{"compound": "Ni2PtRh2Co3", "space_group": "Cm, no. 8", "method": "DFT (PBEsol)", "average DOS within approximately ±0.4 eV of the Fermi level [states/eV per atom]": 1.320, "DOS spin polarization near E_F [%]": -31.22, "largest local magnetic moment (spin contribution) [μB]": 1.890, "formation energy referenced to the Cm phases of Co5PtNi2 and Rh5PtNi2 [meV/atom]": 14.70}
{"compound": "Fe4NbHf5", "space_group": "P4/mmm, no. 123", "system": "(1 0 1)-oriented surface, 9.2 Å film", "method": "DFT (PBEsol)", "remark": "doubtful", "work function Φ [eV]": 4.02}
{"compound": "hexagonal NbB2", "method": "DFT-LDA", "average DOS within approximately ±0.4 eV of the Fermi level [states/eV per atom]": 0.324}
{"compound": "PtRh2", "space_group": "P-3m1, no. 164", "system": "neutral missing platinum atom (v(Pt)), 27-atom cell, Pt-rich", "method": "PET-MAD-S 1.6 (machine-learned potential)", "formation enthalpy [eV]": 1.60}
{"compound": "ReSc6O12", "space_group": "R-3, no. 148", "system": "(10-11)-oriented surface, 11.7 Å film", "method": "HSE06 hybrid DFT", "largest local magnetic moment (spin contribution) [μB]": 0.488}
{"compound": "ordered Hg0.4Zn0.6Te", "space_group": "I-4m2, no. 119", "system": "(1 0 0)-oriented surface, 4.4 Å film", "method": "r2SCAN meta-GGA", "E_vac − E_VBM [eV]": 5.15}
{"compound": "MnNi4Ge", "space_group": "C2/m", "system": "(100) surface, 11.2 Å film", "method": "r2SCAN meta-GGA", "magnetic moment per atom [μB per atom]": 0.84}
{"compound": "Zn3Cu2Ag", "space_group": "P4/mmm, no. 123", "method": "HSE06 hybrid DFT", "remark": "doubtful: it includes the strain energy of another functional's geometry", "formation energy per atom [eV per atom]": -0.09}
{"compound": "BiLaO4", "space_group": "C2/c, no. 15", "system": "(0 0 1)-oriented surface, 10.3 Å film", "method": "DFT (PBEsol)", "surface energy per unit area [J m-2]": 0.96}
{"compound": "WCrB2", "space_group": "I41md", "system": "(110) surface, 4.3 Å film", "method": "PET-OMat-S (machine-learned potential)", "surface energy per unit area [J m-2]": 2.68}
{"compound": "VO2", "space_group": "Cmcm, no. 63", "method": "TPSS", "average DOS within approximately ±0.4 eV of the Fermi level [states/eV per atom]": 0.359, "DOS spin polarization near E_F [%]": 97.02, "largest local magnetic moment (spin contribution) [μB]": 1.661}
{"compound": "W2B", "space_group": "I4/mcm, no. 140", "system": "iridium atom occupying a tungsten lattice site (Ir(W)), 1 in 16", "method": "DFT (PBEsol)", "substitution energy E_sub [eV]": 0.30}